formula; space group; case; theory; remark; isotropic component of the ¹⁷⁷Hf hyperfine tensor [MHz]; axial hyperfine constant b of hafnium-177 with A∥ = a + 2b [MHz]
monoclinic hafnium(IV) oxide; P2_1/c; defect pair of interstitial hydrogen and interstitial hydrogen, charge -1, spin 1/2, about Ci symmetry, nucleus: Hf with 2 H at 2.05 to 2.49 Å and 7 O at 2.07 to 2.28 Å, 2.05 Å from the atom with the most spin, mean of 2 alike; DD-PBE0 on HSE06 geometries; "hardly checked against measurements for such a metal; this charge is never the stable one; the orbital term is left out, and may be large; the isotropic part lacks core polarization"; 64.8; 8.98